{"compound": "monoclinic Y6TaNbO14", "space_group": "C2/m", "system": "V_{O}⁰ center (site 4 of 5), 44-site supercell", "method": "PBEsol", "max. atomic spin moment ms [μB]": 0.301}
{"compound": "tetragonal MgSc5Pt4(110) surface", "space_group": "P4/mmm", "system": "thickness t = 9.4 Å", "method": "HSE06", "remark": "doubtful: it includes the strain energy of another functional's geometry", "surface energy [J m-2]": 1.21}
{"compound": "triclinic Zn2Cd4S5Se", "space_group": "P1", "method": "HISS", "directional harmonic mean hole mass ⟨1/mh*⟩⁻¹ [m_0]": 0.388, "ΔE_mix vs. C222 Zn6S5Se and C222 Cd6S5Se [meV per atom]": 8.384}
{"compound": "hexagonal LaPtAs", "space_group": "P6_3/mmc", "system": "Pt_{As}⁰ center, 36-atom cell, chemical potentials of the pure elements", "method": "PET-OMAD-S (machine-learned potential)", "ΔEf [eV]": 1.31}
{"compound": "hexagonal Ta4AuC2As", "space_group": "P-6m2", "system": "Sb_{As} center, substitution level 1/4", "method": "r2SCAN", "a-axis length [angstrom]": 3.262, "lattice constant c [angstrom]": 12.76, "average distance from the dopant site to its 6 nearest neighbors [angstrom]": 2.746, "volume change per atom [%]": 1.412}
{"compound": "SrZrPdTe3", "space_group": "P21/m", "system": "Sn substituting for Pd, 1 in 4", "method": "vdW-DF-cx", "computed occupied-unoccupied gap [eV]": 0.000}
{"compound": "CoIn2", "system": "(101)-oriented slab, thickness ≈ 8 Å, Ni substituted for the outermost Co", "method": "HSE06", "remark": "doubtful: the cells may be in different spin or electronic states, so their differences needn't come from the stated change", "WF [eV]": 4.41}
{"compound": "ZrNCl", "system": "C_{N} center in a sheet, substitution level 1/8", "method": "HSEsol", "remark": "doubtful", "net magnetic moment of the simulation cell (spin only) [μB]": 0.500, "max. atomic spin moment ms [μB]": 0.242}
{"compound": "tetragonal MgTi2Pt2(100) surface", "space_group": "P4/mbm", "system": "thickness t = 11.3 Å", "method": "HSE12s", "WF [eV]": 4.13}
{"compound": "tetragonal Ti4Pt5Zn", "space_group": "P4/mmm", "method": "vdW-DF2", "remark": "doubtful: it includes the strain energy of another functional's geometry", "E_f [eV atom⁻¹]": -0.71}
{"compound": "rhombohedral HfNi4Al3", "space_group": "R-3m", "system": "V_{Ni}⁰ center (next to 5 Al, 3 Hf and 6 Ni), 32-atom cell, chemical potentials of the pure elements", "method": "optB88-vdW", "remark": "doubtful: it includes the strain energy of another functional's geometry", "ΔEf [eV]": 0.90}
{"compound": "LaNi3GaB", "space_group": "P-31m", "system": "neutral B-on-Ni antisite, 36-atom cell, from the pure elements", "method": "HSE06", "remark": "doubtful: it includes the strain energy of another functional's geometry", "ΔEf [eV]": 2.28}
{"compound": "monoclinic Na4FeO3", "space_group": "Cc", "system": "V_{Na}⁰ center (site 4 of 4), 32-atom cell, chemical potentials of the pure elements", "method": "optPBE-vdW", "remark": "doubtful: it includes the strain energy of another functional's geometry", "ΔEf [eV]": 1.39}
{"compound": "hexagonal Sc6IrAs2", "space_group": "P-62m", "method": "PET-MAD-S 1.6 (machine-learned potential)", "C44 [GPa]": 57.63, "Poisson's ratio (Hill)": 0.288, "isotropic aggregate VP [km s⁻¹]": 4.937, "shear sound speed (polycrystalline) [km s⁻¹]": 2.692, "Debye temperature (elastic) [K]": 329.0}
{"compound": "Ca2GaAl2", "space_group": "C2/m", "system": "Zn substituting for Ga, 1 in 6", "method": "PBEsol", "substitution energy [eV]": 0.50}
{"compound": "TiHf2NbO8", "space_group": "Cmmm", "system": "neutral O vacancy (next to 2 Hf and 1 Nb), 24-atom cell", "method": "HSE06", "remark": "doubtful: the cell's symmetry or starting geometry may have kept it from a lower structure", "computed maximum gap around the Fermi energy [eV]": 2.275, "computed occupied-unoccupied gap [eV]": 0.287, "max. atomic spin moment ms [μB]": 0.533}